First-principles data

r2SCAN+rVV10 predicts that MoCl5 adsorbed on a full inhibitor layer of acetylacetone (enol) (bound by Hacac → C5H7O2* + ½ H2; 3.3 per nm²), less one molecule per cell, on clean (110) surface of molybdenum (1.54 nm² cell) has a shortest adsorbate–surface Cl–Mo distance (Cl of the adsorbate, Mo of the surface) of 2.42 Å, a vertical distance of the precursor's Mo above the undisturbed layer's highest heavy atom of 0.4 Å and a Q_Bader(adsorbate) of -1.38 e.